When Li4OsTaO7 (space group P1) is calculated with DFT (r2SCAN), the largest site-resolved magnetic moment is 1.26 Bohr magnetons, the magnetisation μ_0M is 0.00 T and the energy gain of the FM state over the most stable alternative spin configuration is -17 meV per magnetic atom.
We ran DFT (r2SCAN) on barium tin nitride (Ba3SnN) (space group P4/mmm, #123) and found that its largest site-resolved magnetic moment is 0.33 Bohr magnetons, its magnetisation μ_0M is 0.05 T, its magnitude of the spin polarisation of the Fermi-level density of states is 74 % and its energy gain of the FM state over the most stable alternative spin configuration is 0.0 meV per magnetic atom.
When vanadium oxide (V3O2) (space group P21/m, #11) is calculated with DFT (r2SCAN), the largest site-resolved magnetic moment is 1.99 Bohr magnetons, the magnetisation μ_0M is 0.00 T, the magnitude of the spin polarisation of the Fermi-level density of states is 0.0 % and the energy gain of the FM state over the most stable alternative spin configuration is -210 meV per magnetic atom.
We ran DFT (r2SCAN) on osmium manganese silicide (Os2MnSi) (space group Fm-3m, #225) and found that its largest site-resolved magnetic moment is 3.13 Bohr magnetons, its magnetisation μ_0M is 0.00 T, its magnitude of the spin polarisation of the Fermi-level density of states is 0.0 % and its energy gain of the FM state over the most stable alternative spin configuration is -42 meV per magnetic atom.
When KGd4O2N3 (space group P63/mmc, #194) is calculated with DFT (r2SCAN) (remark: the magnetic order is undecided), the largest site-resolved magnetic moment is 6.92 Bohr magnetons, the magnetisation μ_0M is 2.05 T and the energy gain of the FM state over the most stable alternative spin configuration is 0.0 meV per magnetic atom.
We ran DFT (r2SCAN) on fergusonite-type europium orthoniobate (remark: the magnetic order is undecided) and found that its largest site-resolved magnetic moment is 5.96 Bohr magnetons, its magnetisation μ_0M is 0.91 T and its energy gain of the FM state over the most stable alternative spin configuration is 0.0 meV per magnetic atom.
We ran r2SCAN+U on VICl2 (space group P-1) and found that its largest site-resolved magnetic moment is 1.79 Bohr magnetons, its magnetisation μ_0M is 0.00 T and its energy gain of the FM state over the most stable alternative spin configuration is -1 meV per magnetic atom.
When nickel boride (Ni3B4) (space group Immm, #71) is calculated with DFT (r2SCAN), the largest site-resolved magnetic moment is 0.42 Bohr magnetons, the magnetisation μ_0M is 0.10 T, the magnitude of the spin polarisation of the Fermi-level density of states is 9 % and the energy gain of the FM state over the most stable alternative spin configuration is 3 meV per magnetic atom.
We ran DFT (r2SCAN) on rubidium manganese iron sulfide (RbMnFeS3) (space group Pnna, #52) and found that its largest site-resolved magnetic moment is 3.57 Bohr magnetons, its magnetisation μ_0M is 0.00 T and its energy gain of the FM state over the most stable alternative spin configuration is -573 meV per magnetic atom.
When cesium lithium chromium fluoride (Cs2LiCr3F10) (space group C2/m, #12) is calculated with r2SCAN+U (remark: the magnetic order is undecided), the largest site-resolved magnetic moment is 2.84 Bohr magnetons, the magnetisation μ_0M is 0.14 T and the energy gain of the FM state over the most stable alternative spin configuration is -104 meV per magnetic atom.
We ran r2SCAN+U on rubidium manganese fluoride (RbMnF4) (space group Pbam, #55) and found that its largest site-resolved magnetic moment is 3.30 Bohr magnetons, its magnetisation μ_0M is 0.50 T and its energy gain of the FM state over the most stable alternative spin configuration is 0.0 meV per magnetic atom. In experiments on RbMnF4 (phase not stated), the ordered moment is 2.97 μB (for Mn, 1.5 K, neutron powder diffraction).
We ran DFT (r2SCAN) on the Gd-Au-Bi compound GdAuBi (space group P63/mmc, #194) and found that its largest site-resolved magnetic moment is 7.10 Bohr magnetons, its magnetisation μ_0M is 0.00 T, its magnitude of the spin polarisation of the Fermi-level density of states is 0.0 % and its energy gain of the FM state over the most stable alternative spin configuration is -12 meV per magnetic atom.
When Mn6SiBC2 (space group C2/m, #12) is calculated with DFT (r2SCAN), the largest site-resolved magnetic moment is 2.67 Bohr magnetons, the magnetisation μ_0M is 1.67 T, the magnitude of the spin polarisation of the Fermi-level density of states is 29 % and the energy gain of the FM state over the most stable alternative spin configuration is 18 meV per magnetic atom.
We ran DFT (r2SCAN) on manganese osmium antimonide (MnOsSb) (space group F-43m, #216) and found that its largest site-resolved magnetic moment is 3.58 Bohr magnetons, its magnetisation μ_0M is 0.00 T, its magnitude of the spin polarisation of the Fermi-level density of states is 0.0 % and its energy gain of the FM state over the most stable alternative spin configuration is -185 meV per magnetic atom.
We ran DFT (r2SCAN) on η-W3Fe3C and found that its largest site-resolved magnetic moment is 2.71 Bohr magnetons, its magnetisation μ_0M is 1.02 T and its magnitude of the spin polarisation of the Fermi-level density of states is 6 %.
We ran DFT (r2SCAN) on the W-Mn-Co compound WMnCo2 (space group Fm-3m, #225) and found that its largest site-resolved magnetic moment is 3.52 Bohr magnetons, its magnetisation μ_0M is 1.54 T, its magnitude of the spin polarisation of the Fermi-level density of states is 34 % and its energy gain of the FM state over the most stable alternative spin configuration is 123.2 meV per magnetic atom.
When europium copper silicide (EuCuSi) (space group P63/mmc, #194) is calculated with DFT (r2SCAN), the largest site-resolved magnetic moment is 6.71 Bohr magnetons, the magnetisation μ_0M is 0.00 T, the magnitude of the spin polarisation of the Fermi-level density of states is 0.0 % and the energy gain of the FM state over the most stable alternative spin configuration is -6 meV per magnetic atom.
We ran DFT (r2SCAN) on Mo3Mn4Al (space group R-3m) and found that its largest site-resolved magnetic moment is 3.27 Bohr magnetons, its magnetisation μ_0M is 0.82 T, its magnitude of the spin polarisation of the Fermi-level density of states is 49 % and its energy gain of the FM state over the most stable alternative spin configuration is 42 meV per magnetic atom.
When manganese iridium fluoride (MnIrF6) (space group R-3, #148) is calculated with DFT (r2SCAN), the largest site-resolved magnetic moment is 3.85 Bohr magnetons, the magnetisation μ_0M is 0.47 T, the magnitude of the spin polarisation of the Fermi-level density of states is 100 % and the energy gain of the FM state over the most stable alternative spin configuration is 29 meV per magnetic atom.
We ran DFT (r2SCAN) on Fe2P2O7 (iron(II) diphosphate) (space group P-1, #2) and found that its largest site-resolved magnetic moment is 3.36 Bohr magnetons, its magnetisation μ_0M is 0.00 T and its energy gain of the FM state over the most stable alternative spin configuration is -6 meV per magnetic atom.
When neptunium silicide (Np3Si4) (space group Cmmm, #65) is calculated with DFT (r2SCAN), the largest site-resolved magnetic moment is 3.71 Bohr magnetons and the magnitude of the spin polarisation of the Fermi-level density of states is 12 %.
We ran r2SCAN+U on Fe4O(BO3)3 (space group P1, #1) and found that its largest site-resolved magnetic moment is 4.03 Bohr magnetons, its magnetisation μ_0M is 0.06 T and its energy gain of the FM state over the most stable alternative spin configuration is -131.1 meV per magnetic atom.
When α-potassium tetrafluoroargentate(II) is calculated with DFT (PBE), the largest site-resolved magnetic moment is 0.42 Bohr magnetons, the magnetisation μ_0M is 0.07 T, the magnitude of the spin polarisation of the Fermi-level density of states is 7 % and the energy gain of the FM state over the most stable alternative spin configuration is 0.0 meV per magnetic atom.
We ran DFT (r2SCAN) on CuFeO(PO4) (space group Pnma, #62) and found that its largest site-resolved magnetic moment is 3.77 Bohr magnetons, its magnetisation μ_0M is 0.00 T and its energy gain of the FM state over the most stable alternative spin configuration is -23 meV per magnetic atom.